DFT results

wurtzite HgS by PET-OMat-S (machine-learned potential) => bulk modulus 50 GPa; vs lab value: HgS (phase not stated): bulk modulus = 68.6 GPa
Hf6NO in R-3 by DFT (PBEsol) => bulk modulus 159 GPa